Computed values

Task: estimate the r2SCAN meta-GGA result for Zr2Ta6Rh (Immm, No. 71).
Answer: volume 18.3 Å³/atom

Q: What does PET-OMat-S (machine-learned potential) give for In-site As (As_In) in ε-indium sulphide (on 1 of 12 sublattice sites)?
A: The substitution energy is 1.48 eV.

Q: What does GGA-PBEsol give for Ca3ZrPd4 (P4/mmm, No. 123)?
A: The lowest optical phonon at the zone centre (negative if imaginary) is 42.17 cm⁻¹.

Q: What does r2SCAN meta-GGA give for In-site Pb (Pb_In) in InAlP2 (P-4m2, No. 115) (12.5% Pb-doped)?
A: The net spin moment of the cell is 0.924 μB and the largest spin moment on one atom is 0.092 μB.

Q: What does optPBE-vdW give for PtTa2Te6 (C2/m) (remark: doubtful: it includes the strain energy of another functional's geometry)?
A: The formation energy is -0.29 eV/atom.

Task: estimate the r²SCAN+rVV10 result for TaNb3C2 (Pmn21, No. 31).
Answer: density of states within about 0.4 eV of the Fermi level 0.308 states/eV per atom

Task: estimate the GGA-PBEsol result for GaAlSb2 (Pca21, No. 29).
Answer: lowest optical phonon at the zone centre (negative if imaginary) 48.75 cm⁻¹

Q: What does HSE06 hybrid DFT give for the (10-10) surface of Sc4RhPd2Ag (R-3m) (4.0 Å film)?
A: The work function is 3.16 eV.

Q: What does rMS-RPBEl give for a neutral Ag vacancy (V_Ag) (site 1 of 2) in Ag3SiTe4 (Pmn21, No. 31) (periodic cell with 32 atoms)?
A: The density of states within about 0.4 eV of the Fermi level is 0.561 states/eV per atom.

Q: What does optB88-vdW give for Sr-site Ba (Ba_Sr) (site 1 of 2) in LiSr3Ru2O9 (P-3, No. 147) (on 1 of 9 sublattice sites) (remark: doubtful: it includes the strain energy of another functional's geometry)?
A: The substitution energy is 0.17 eV.

Task: estimate the DFT-LDA result for Ca3AlO (Pm-3m, No. 221).
Answer: density of states within about 0.4 eV of the Fermi level 0.584 states/eV per atom

Q: What does HSE06@PBE give for alpha-cristobalite aluminum orthophosphate(110) (5.1 Å thick film)?
A: The computed band gap is 7.70 eV.
As measured, bulk AlPO4 (phase not stated) has an optical gap of 8.1 eV.

Task: estimate the HSE06 hybrid DFT result for Pt3NiAl5 (P3m1, No. 156).
Answer: density of states within about 0.2 eV of the Fermi level 0.364 states/eV per atom

Q: What does r²SCAN+D3(BJ) give for a 2D form of AlPSe3 (R3, No. 146) (layer count 4)?
A: The mean distance to the nearest neighbour is 2.365 Å, the height between the outermost atoms is 22.29 Å and the mean spacing of the layers is 6.375 Å.

Task: estimate the PBEsol+DMFT result for Nb3Au (Pm-3n).
Answer: largest lasting moment of a d shell in the paramagnet 0.221 μB and largest instantaneous moment of a d shell 1.759 μB

Task: estimate the GGA-PBEsol result for a neutral Ga-on-Sc antisite (Ga_Sc) in Sc3FeGa3Sn2 (P-62m, No. 189) (27 atoms per supercell, pure elements as reference).
Answer: formation energy 2.09 eV